{"compound": "hexagonal Laves phase ZrAl2", "system": "(10-10) surface, slab thickness = 4.6 Å", "method": "r²SCAN", "DOS within ~0.2 eV of EF [states/eV per atom]": 0.809}
{"compound": "chernovite-(Y) (YAsO4)", "method": "GGA-PBE", "remark": "doubtful: it includes the strain energy of another functional's geometry", "E_form [eV atom⁻¹]": -2.34}
{"compound": "ordered Al0.25Ga0.75Te0.5Se0.25S0.25", "system": "atomically thin sheet", "method": "GGA-PBEsol", "ΔE_mix vs. isostructural 2D Ga4Te2SeS and 2D Al4Te2SeS [meV per atom]": -3.695}
{"compound": "Be3ZnS2Se2", "space_group": "R3m", "system": "(11-20) surface, slab thickness = 9.0 Å", "method": "GGA-PBEsol", "conduction band minimum below the vacuum level [eV]": 3.84}
{"compound": "CdZn2O3", "space_group": "Cm", "method": "GGA-PBE", "density ρ [g cm⁻³]": 5.869, "average nearest-neighbor distance ⟨dNN⟩ [Å]": 2.027, "cell length a [Å]": 12.51, "lattice constant b [Å]": 3.377, "unit-cell parameter c [Å]": 8.088, "lattice angle β of the conventional cell [°]": 105.3}
{"compound": "In2S3", "space_group": "P61", "system": "aluminum replacing indium (Al_{In}) (5-fold site), 1 of 12 replaced", "method": "PET-OMat-S (machine-learned potential)", "substitution energy E_sub [eV]": -1.07}
{"compound": "IrPt", "space_group": "Pmmn", "system": "(010) surface, slab thickness = 9.6 Å", "method": "r²SCAN", "electron work function [eV]": 5.66}
{"compound": "TiVO4", "space_group": "Pmn21", "system": "(100) surface, slab thickness = 3.7 Å", "method": "GGA-PBEsol", "electron work function [eV]": 4.58}
{"compound": "Ga3As2Sb", "space_group": "P3m1", "system": "(11-20) surface, 8.2 Å film", "method": "vdW-DF-cx", "theoretical lowest direct band-gap energy E_dir [eV]": 0.987}
{"compound": "TiCoNiSi6", "space_group": "I4mm", "method": "SevenNet-0 (machine-learned potential)", "elastic stiffness constant C44 [GPa]": 52.24}
{"compound": "ordered Ge0.5Si0.5O2", "space_group": "P21/c", "system": "(010) surface, slab thickness = 8.7 Å", "method": "rigid-ion Morse (force field)", "surface energy γ [J/m²]": 1.89}
{"compound": "ordered LiTa0.5Nb0.5O3", "space_group": "Amm2", "system": "(010) surface, slab thickness = 13.1 Å", "method": "HSE06@PBE", "theoretical band gap [eV]": 5.39}